| crystal | space group | theory | remark | alloy formation enthalpy from the Cm parent compounds Si5C7 and Ge5C7 [meV atom⁻¹] |
|---|---|---|---|---|
| Si3Ge2C7 | Cm | DFT-LDA | doubtful: it includes the strain energy of another functional's geometry | 15.98 |